## SnSrZr2O6 (Cmmm)
DFT (r2SCAN) results
ΔH_f: -3.10 eV per atom

## Sc5Ga2N7 (C2/m, no. 12)
DFT (r2SCAN) results
remark: doubtful: it includes the strain energy of another functional's geometry
ΔH_f: -1.59 eV per atom